Simulation summary

We ran r²SCAN+SOC on the Hf2ZrC2N (11-20) surface (space group P3m1, trigonal) (slab thickness = 4.9 Å) and found that its density of states within about 0.2 eV of the Fermi level is 0.398 states/eV per atom.
When the (100) surface of LaAg2Si2 (space group I4/mmm) (4.3 Å film) is calculated with HSEsol, the density of states within about 0.2 eV of the Fermi level is 0.361 states/eV per atom.
When the YMn2PN (1 0 0) surface (space group Cmcm, orthorhombic) (slab thickness = 3.6 Å) is calculated with SOGGA (remark: doubtful), the density of states within about 0.2 eV of the Fermi level is 0.882 states/eV per atom.
When the In2BiO5 (1 0 0) surface (space group C2/c, monoclinic) (slab thickness = 10.3 Å) is calculated with DFT-HSE06 (remark: doubtful: the cell's symmetry or starting geometry may have kept it from a lower structure), the density of states within about 0.2 eV of the Fermi level is 0.219 states/eV per atom.
When the Pt2Pd7 (11-20) surface (space group P-31m, trigonal) (slab thickness = 9.5 Å) is calculated with r²SCAN+D3(BJ), the density of states within about 0.2 eV of the Fermi level is 1.830 states/eV per atom.
When the AgIn4 (1 0 0) surface (space group I4/m, tetragonal) (slab thickness = 3.4 Å) is calculated with WC (remark: doubtful), the density of states within about 0.2 eV of the Fermi level is 0.689 states/eV per atom.
When the Y3PtPd2In3 (10-10) surface (space group P-62m, hexagonal) (slab thickness = 19.7 Å) is calculated with GAM (remark: doubtful), the density of states within about 0.2 eV of the Fermi level is 0.733 states/eV per atom.
We ran DFT-HSE06 on the Ca2Mg3Zn (10-10) surface (space group P6_3/mmc, hexagonal) (slab thickness = 10.6 Å) and found that its density of states within about 0.2 eV of the Fermi level is 0.678 states/eV per atom.
When the U2CrN3 (0 1 0) surface (space group Immm, orthorhombic) (slab thickness = 7.4 Å) is calculated with DFT (LDA), the density of states within about 0.2 eV of the Fermi level is 1.460 states/eV per atom, the spin polarisation near the Fermi level is 29.91 % and the largest spin moment on one atom is 1.729 μB.
When the ScRhAs (0 0 1) surface (space group Pnma, orthorhombic) (slab thickness = 7.5 Å) is calculated with DFT-r2SCAN, the density of states within about 0.2 eV of the Fermi level is 0.648 states/eV per atom.
We ran DFT (LDA) on the ZrTiCu (1 0 0) surface (space group I4mm, tetragonal) (slab thickness = 9.2 Å) and found that its density of states within about 0.2 eV of the Fermi level is 1.270 states/eV per atom.
We ran DFT-PBEsol on a (010) film of Mg2Zn3Al2 (about 10 Å thick (on the ordered crystal's own axes), with Hg for the outermost Mg) and found that its density of states within about 0.2 eV of the Fermi level is 0.389 states/eV per atom.